Relaxed structures from a DFT study of gaseous dmap; name: 1-dimethylamino-2-propoxyl radical

They can include metastable forms and fragments. An ion may have rearranged or come apart. Learned potentials proposed many of the starting structures.

The cation of the molecule with SMILES C[C@H]([O])CN(C)C (5 C, 12 H, 1 N and 1 O atoms, charge +1, singlet), relaxed in ωB97X-D3(BJ):
19
pbc="F F F"
C 2.868 -0.036 0.277
C 1.446 0.389 0.47
O 1.054 1.122 1.353
C 0.4 -0.137 -0.525
N -0.945 0.22 0.013
C -1.513 -0.87 0.866
C -1.907 0.678 -1.031
H 2.985 -1.052 0.691
H 3.135 -0.08 -0.789
H 3.539 0.644 0.818
H -0.726 1.001 0.659
H 0.474 -1.223 -0.679
H 0.551 0.358 -1.495
H -2.431 -0.503 1.342
H -0.778 -1.135 1.636
H -1.737 -1.736 0.23
H -1.481 1.542 -1.556
H -2.848 0.964 -0.544
H -2.085 -0.146 -1.736
